Computed values

formula; symmetry; functional; ΔE_f [eV atom⁻¹]
Y3Ru2Cu; P4/mmm; r²SCAN; -0.34